compound; space group; system; theory; result; observed
MgO; -; -; r2SCAN; "density 3.63 g/cc; energy relative to the most stable decomposition products -1584 meV per atom; cohesive energy 5.26 eV per atom"; density = 3.6 g/cm³ (periclase, cubic), cohesive energy = 5.165 eV per atom (rocksalt (B1))
LaMg2Ge2; P4/mmm; (110) surface; r2SCAN; E_surf 1.00 J/m^2; -
(111)-oriented full-Heusler ScAu₂Al surface; -; -; r2SCAN; E_surf 1.24 J/m^2; -
cubic Ga₂₇As₂₆S; F4̄3m; -; r²SCANh; enthalpy of formation -0.47 eV per atom; -
(001)-oriented tetragonal SrCo₂Ge₂ surface; I4/mmm; same orientation, cut at a different position; r²SCAN+rVV10; E_surf 1.31 J/m^2; -
Sr2AuO2Br; R-3m; (10-14) surface; r²SCAN+rVV10; E_surf 0.61 J/m^2; -
cubic Ga₂₇As₂₆P; F4̄3m; -; r2SCAN; incompressibility 73 GPa; -
rhombohedral Ba₂AgO₂Cl; R3̄m; -; r2SCAN; incompressibility 47 GPa; -
(100)-oriented tetragonal Pa₃Al surface; I4/mmm; -; r²SCAN+rVV10; workfunction 3.62 eV; -
GaN; -; C substituting for N (C_N); the study of a defect (r²SCAN, against HSE06's band edges); energy of formation of the defect with the Fermi energy at the gap centre, in the growth limit that favours it 2.03 eV; -
tetragonal Zn₃Al; I4/mmm; -; r²SCAN+rVV10, harmonic; "lowest zone-centre optical mode frequency calculated with r2SCAN (negative if imaginary) 122 1/cm; maximum Γ-point phonon frequency ω_max (r²SCAN, no non-analytic term correction) 253 1/cm; ω_min at cell-doubling q-points (r2SCAN, negative if imaginary) 71 1/cm; frequency of the most unstable phonon mode from r2SCAN (negative, or 0 if all modes are stable) 0 1/cm; r²SCAN maximum phonon frequency ω_max 269 1/cm; phonon DOS centroid (r2SCAN) 144 1/cm"; -
YMg2Si2; P4/mmm; -; r2SCAN; atomic volume 20.1 Å³ per atom; -